DFT results

Task: estimate the r²SCAN result for 3R-CaGe$_2$.
Answer: mean onsite force constant of the calcium atoms 73 N/m and mean onsite force constant of the germanium atoms 128 N/m

Q: What does r²SCAN give for orthorhombic Ba$_4$Ti$_3$O$_{10}$ (Fmm2)?
A: The mean onsite force constant of the barium atoms is 128 N/m, the mean onsite force constant of the titanium atoms is 321 N/m and the mean onsite force constant of the oxygen atoms is 156 N/m.

Task: estimate the r²SCAN result for TaIr7 (Fm-3m).
Answer: mean onsite force constant of the tantalum atoms 221 N/m and mean onsite force constant of the iridium atoms 238 N/m

Q: What does r²SCAN give for hexagonal YPt$_2$Sn (P6$_3$/mmc)?
A: The mean onsite force constant of the yttrium atoms is 115 N/m, the mean onsite force constant of the platinum atoms is 110 N/m and the mean onsite force constant of the tin atoms is 146 N/m.

Q: What does r²SCAN+U give for monoclinic Ca$_2$AlWO$_6$ (P2$_1$/c)?
A: The mean onsite force constant of the calcium atoms is 123 N/m, the mean onsite force constant of the aluminum atoms is 280 N/m, the mean onsite force constant of the tungsten atoms is 605 N/m and the mean onsite force constant of the oxygen atoms is 222 N/m.

Task: estimate the r²SCAN result for AgB3O5 (Pna21).
Answer: mean onsite force constant of the silver atoms 63 N/m, mean onsite force constant of the boron atoms 558 N/m and mean onsite force constant of the oxygen atoms 440 N/m

Task: estimate the r²SCAN result for rhombohedral Ta$_2$Ru$_3$Sn$_2$ (R3m).
Answer: mean onsite force constant of the tantalum atoms 207 N/m, mean onsite force constant of the ruthenium atoms 236 N/m and mean onsite force constant of the tin atoms 206 N/m

Task: estimate the r²SCAN result for double perovskite La$_2$MgRhO$_6$.
Answer: mean onsite force constant of the lanthanum atoms 152 N/m, mean onsite force constant of the magnesium atoms 179 N/m, mean onsite force constant of the rhodium atoms 558 N/m and mean onsite force constant of the oxygen atoms 165 N/m